compound & symmetry & case & method & remark & result \\
\hline
HfZr2CN2 & P3m1 & at 2 GPa & DFT (LDA) & - & electronic DOS g(E_F) 0.316 states/eV per atom \\
cadmium mercury zinc sulfide CdHgZnS3 & P3m1 & - & DFT-PBEsol & - & bulk modulus K 65 GPa \\
Cd4SSe2Te & P3m1 & ordered, space group P3m1, 40% unlike pairs & PW91 & - & calculated band gap 0.18 eV \\
intermetallic AgCu2Al & R3m & - & DFT-r2SCAN & - & lattice constant a 4.250 Å; c 20.94 Å; density 7.966 g/cm3; mean nearest-neighbour distance 2.536 Å; distance from copper to the closest atom in its first coordination shell 2.433 Å; distance from Cu to its farthest first-shell neighbor 3.125 Å \\
Sc2Ge2O5 & P-3m1 & - & DFT-PBE & - & effective mass of electrons 0.61 mₑ \\
Ge2BiAsTe5 & P3m1 & ordered, space group P3m1, 30% unlike pairs & DFT (LDA) & doubtful: the gap is so narrow that the bands may be crossed or inverted & calculated band gap 0.10 eV \\
tantalum niobium tungsten phosphide Ta2Nb2WP5 & R-3m & - & PET-OMat-S (machine-learned potential) & - & arithmetic mean of the Voigt and Reuss shear moduli 56.61 GPa; isotropic Young's modulus in the Voigt–Reuss–Hill (VRH) scheme 152.2 GPa; C11 234.4 GPa; C12 122.4 GPa; C13 140.1 GPa; C33 198.0 GPa \\
barium lead hafnium oxide Ba2PbHfO6 & P4/mmm & - & SevenNet-0+D3(BJ) (machine-learned potential) & - & formation enthalpy -2.67 eV per atom \\
intermetallic Ni6AuHg & P-6m2 & (11-20) biaxial strain, ε = +1.5% & DFT-PBEsol & - & strain along the (11-20) plane normal -1.451 % \\
intermetallic Pt2Al3 & P-3m1 & - & EAM (force field) & - & V/N 16.4 Å3/atom \\
CdSnO2 & P4/nmm & - & r2SCAN+D3(BJ) & - & density 6.868 g/cm3; mean nearest-neighbour distance 2.223 Å; lattice constant a 4.011 Å; c 7.910 Å; mean bond length between the Cd site and its 4 nearest neighbours 2.207 Å \\
Ge3Si & R3m & - & DFT-PBE & - & V/N 23.0 Å3/atom \\